Pca2₁ Hf0.5Zr0.5O2 with 6.25% Er on cation sites, compensated by vacancies on 1.56% of O sites, stress-free, one quasi-random Hf15Zr15Er2O63 cell, uniform polarization reversal with the polar and spacer layers swapping roles | r2SCAN+rVV10 (remark: 4f levels left out) | transition-state volume per cation 33.82 Å³ | calculated band gap E_g (at the transition state) 4.1 eV
Mg and Si co-doped wurtzite Al0.67Sc0.33N (8.33% and 8.33% of cation sites, respectively), stress-free, one quasi-random Al24Sc16Si4Mg4N48 cell | r2SCAN+rVV10 | V/N_cation 23.13 Å³ | axial ratio 1.528 | mean dimensionless internal parameter, u 0.3953
germanium-doped Hf0.5Zr0.5O2 in the polar Pca2_1 phase, Ge on 6.25% of cation sites, (111) film at -2% biaxial strain, one quasi-random Hf15Zr15Ge2O64 cell, uniform polarization reversal through the tetragonal structure | r2SCAN+rVV10 (remark: the tetragonal structure is distorted) | transition-state volume per cation 33.20 Å³ | calculated band gap E_g (at the transition state) 4.6 eV
layered hexagonal (held flat) AlN with Sc on 33.3% of the cation sites, clamped to the wurtzite phase's (0001) plane at +2% biaxial strain, one quasi-random Al32Sc16N48 cell | r2SCAN+rVV10 | V/N_cation 21.07 Å³ | axial ratio 1.321 | mean in-plane stress (tensile positive) -13.9 GPa
Ca-doped orthorhombic Pbcn HfO2 with 3.12% of cation sites doped and charge-compensating O vacancies on 1.56% of O sites, stress-free, one quasi-random Hf31CaO63 cell | r2SCAN+rVV10 | V/N_cation 36.42 Å³
Hf0.5Zr0.5O2 (polar orthorhombic, No. 29) doped with Ga and Ta on 3.12% and 3.12% of the cation sites respectively, stress-free, one quasi-random Hf15Zr15GaTaO64 cell, uniform polarization reversal with the polar and spacer layers swapping roles | r2SCAN+rVV10 (remark: another path to the same state is lower) | transition-state volume per cation 35.50 Å³ | calculated band gap E_g (at the transition state) 4.7 eV
Pca2₁ HfO2 with 3.12% Ba on cation sites, compensated by vacancies on 1.56% of O sites, clamped to the polar phase's (001) plane at +1% biaxial strain, in its own lowest orientation, one quasi-random Hf31BaO63 cell | r2SCAN+rVV10 | V/N_cation 33.62 Å³ | mean in-plane stress (tensile positive) 1.9 GPa
wurtzite AlN with Mg on 8.33% of the cation sites and O on 8.33% of the anion sites, stress-free, one quasi-random Al44Mg4N44O4 cell, uniform polarization reversal through the layered hexagonal structure | r2SCAN+rVV10 | transition-state volume per cation 19.81 Å³ | (c/a)_TS 1.301 | calculated band gap E_g (at the transition state) 3.7 eV
wurtzite GaN containing 8.33 at.% indium relative to total cations, (0001) film at +2% biaxial strain, one quasi-random Ga44In4N48 cell | r2SCAN+rVV10 | V/N_cation 23.92 Å³ | axial ratio 1.579 | mean dimensionless internal parameter, u 0.3821 | mean in-plane stress (tensile positive) 8.0 GPa
ZrO2 (polar orthorhombic, No. 29) doped with In and Nb on 12.5% and 12.5% of the cation sites respectively, stress-free, one quasi-random Zr24In4Nb4O64 cell | r2SCAN+rVV10 | V/N_cation 33.75 Å³ | average anion off-centering along the polar direction, relative to the fluorite sites 0.282 angstrom
cerium-doped ZrO2 in the polar Pca2_1 phase, Ce on 6.25% of cation sites, (001) film at +1% biaxial strain, one quasi-random Zr30Ce2O64 cell, lowest unconstrained path found for polarization reversal in 32 formula units | r2SCAN+rVV10 | transition-state volume per cation 34.93 Å³ | calculated band gap E_g (at the transition state) 2.6 eV
Hf0.5Zr0.5O2 in the antipolar Pbca structure, dual-substituted on the cation sublattice with 12.5% Gd and 12.5% Nb, stress-free, one quasi-random Hf12Zr12Gd4Nb4O64 cell | r2SCAN+rVV10 | V/N_cation 33.78 Å³
P42/nmc tetragonal modification of Hf0.5Zr0.5O2, clamped to the polar phase's (111) plane at -1% biaxial strain, in its own lowest orientation, one quasi-random Hf16Zr16O64 cell | r2SCAN+rVV10 | V/N_cation 33.10 Å³ | mean in-plane stress (tensile positive) -2.0 GPa
Pbca-phase Hf0.5Zr0.5O2:Si (Si on 6.25% of cation sites) containing uncompensated vacancies on 3.12% of O sites, stress-free, one quasi-random Hf15Zr15Si2O62 cell | r2SCAN+rVV10 | V/N_cation 33.03 Å³
polar orthorhombic (Pca21) ZrO2 with Ga on 6.25% of the cation sites and compensating vacancies on 1.56% of the O sites, (111) film at +2% biaxial strain, one quasi-random Zr30Ga2O63 cell | r2SCAN+rVV10 | V/N_cation 34.37 Å³ | average anion off-centering along the polar direction, relative to the fluorite sites 0.216 angstrom | mean in-plane stress (tensile positive) 4.6 GPa
monoclinic P21/c ZrO2 doped with 6.25% Si on the cation sites, clamped to the polar phase's (111) plane at 0% biaxial strain, in its own lowest orientation, one quasi-random Zr30Si2O64 cell | r2SCAN+rVV10 (remark: the monoclinic phase is strongly distorted) | V/N_cation 35.58 Å³ | mean in-plane stress (tensile positive) 3.5 GPa
Pca2₁ HfO2 with 6.25% Sc on cation sites, compensated by vacancies on 1.56% of O sites, (001) film at -3% biaxial strain, one quasi-random Hf30Sc2O63 cell | r2SCAN+rVV10 | V/N_cation 31.82 Å³ | average anion off-centering along the polar direction, relative to the fluorite sites 0.292 angstrom | mean in-plane stress (tensile positive) -15.8 GPa
Na and Y co-doped wurtzite ZnO (8.33% and 8.33% of cation sites, respectively), stress-free, one quasi-random Zn40Na4Y4O48 cell | r2SCAN+rVV10 | V/N_cation 24.66 Å³ | axial ratio 1.569 | mean dimensionless internal parameter, u 0.3898
layered hexagonal (held flat) GaN with Ca on 8.33% of the cation sites and Hf on 8.33% of the cation sites, stress-free, one quasi-random Ga40Ca4Hf4N48 cell | r2SCAN+rVV10 | V/N_cation 23.35 Å³ | axial ratio 1.372
wz-AlN with Si and compensating vacancies on 6.25% and 2.08% of the cation lattice sites, respectively, (0001) film at +2% biaxial strain, one quasi-random Al44Si3N48 cell | r2SCAN+rVV10 | V/N_cation 21.18 Å³ | axial ratio 1.555 | mean dimensionless internal parameter, u 0.3871 | mean in-plane stress (tensile positive) 8.7 GPa
Pca2₁ ZrO2 with 6.25% Ca on cation sites, compensated by vacancies on 3.12% of O sites, stress-free, one quasi-random Zr30Ca2O62 cell, lowest unconstrained path found for polarization reversal in 32 formula units | r2SCAN+rVV10 (remark: the polar phase is strongly distorted) | transition-state volume per cation 34.21 Å³ | calculated band gap E_g (at the transition state) 4.1 eV
wurtzite Ga0.75Sc0.25N containing 8.33 at.% indium relative to total cations, stress-free, one quasi-random Ga32Sc12In4N48 cell | r2SCAN+rVV10 | V/N_cation 24.63 Å³ | axial ratio 1.590 | mean dimensionless internal parameter, u 0.3835
wurtzite AlN containing 8.33 at.% lanthanum relative to total cations, (0001) film at -2% biaxial strain, one quasi-random Al44La4N48 cell, lowest unconstrained path found for polarization reversal in 48 formula units | r2SCAN+rVV10 | transition-state volume per cation 21.72 Å³ | (c/a)_TS 1.658 | calculated band gap E_g (at the transition state) 3.4 eV
HfO2 (polar orthorhombic, No. 29) doped with Al and Nb on 12.5% and 12.5% of the cation sites respectively, stress-free, one quasi-random Hf24Al4Nb4O64 cell | r2SCAN+rVV10 | V/N_cation 32.66 Å³ | average anion off-centering along the polar direction, relative to the fluorite sites 0.210 angstrom
In-doped rocksalt Al0.75Sc0.25N with 8.33% of the cation sites substituted, stress-free, one quasi-random Al32Sc12In4N48 cell | r2SCAN+rVV10 | V/N_cation 18.89 Å³
layered hexagonal (held flat) GaN with Lu on 16.7% of the cation sites, clamped to the wurtzite phase's (0001) plane at +3% biaxial strain, one quasi-random Ga40Lu8N48 cell | r2SCAN+rVV10 | V/N_cation 23.36 Å³ | axial ratio 1.418 | mean in-plane stress (tensile positive) -4.7 GPa
Pca2₁ Hf0.5Zr0.5O2 with 3.12% Zn on cation sites, compensated by vacancies on 1.56% of O sites, stress-free, one quasi-random Zr16Hf15ZnO63 cell, uniform polarization reversal through the tetragonal structure | r2SCAN+rVV10 | transition-state volume per cation 33.57 Å³ | calculated band gap E_g (at the transition state) 4.3 eV
wurtzite AlN containing 16.7 at.% scandium relative to total cations, (0001) film at +1% biaxial strain, one quasi-random Al40Sc8N48 cell, uniform polarization reversal through the layered hexagonal structure | r2SCAN+rVV10 | transition-state volume per cation 19.64 Å³ | (c/a)_TS 1.369 | calculated band gap E_g (at the transition state) 2.4 eV
ZrO2, polar orthorhombic phase (Pca21), (001) film at +3% biaxial strain, lowest unconstrained path found for polarization reversal in 32 formula units | r2SCAN+rVV10 | transition-state volume per cation 35.64 Å³ | calculated band gap E_g (at the transition state) 4.5 eV
polar orthorhombic (Pca21) ZrO2 with Al on 6.25% of the cation sites and compensating vacancies on 1.56% of the O sites, (111) film at -1% biaxial strain, one quasi-random Zr30Al2O63 cell, lowest unconstrained path found for polarization reversal in 32 formula units | r2SCAN+rVV10 (remark: the polar phase is strongly distorted) | transition-state volume per cation 33.67 Å³ | calculated band gap E_g (at the transition state) 4.0 eV
wurtzite AlN containing 16.7 at.% boron relative to total cations, (0001) film at -2% biaxial strain, one quasi-random Al40B8N48 cell | r2SCAN+rVV10 | V/N_cation 18.57 Å³ | axial ratio 1.657 | mean dimensionless internal parameter, u 0.3771 | mean in-plane stress (tensile positive) -11.2 GPa
non-polar orthorhombic (Pbcn) Hf0.5Zr0.5O2 with Ta on 6.25% of the cation sites and N on 3.12% of the anion sites, stress-free, one quasi-random Hf15Zr15Ta2O62N2 cell | r2SCAN+rVV10 | V/N_cation 36.50 Å³